At the PBEsol on HSE06 geometries level, a Si dangling bond (backed by one Ge, one O and one Si) with Sb in place of the Si (charge 0; 0.3 Å into the Si0.75Ge0.25 from the Si0.75Ge0.25/SiO2 interface at the channel's upper face; nearest its centre are Sb at 0.0 Å, O at 2.0 Å and Si at 2.6 Å) in a stack of HfO2/SiO2 on strained Si0.75Ge0.25(001) with the in-plane lattice constant of Si (remark: atoms' shifts narrowly missed their lab check; one small model of the interface; the alloy is an ordered stand-in) shows a defect-induced O 1s BE shift in the initial-state approximation (one atom, 4.0 Å from the defect center) of 0.03 eV, an initial-state contribution to the defect-induced Si 2p binding-energy shift ΔE_B of an individual atom 4.0 Å from the defect center (algebraically lower of 2 distinct shifts at that distance) of -0.02 eV and a defect-induced ΔE_B(Si 2p) (initial state, one atom 4.0 Å from the defect center, higher of 2 distinct values there) of 0.05 eV.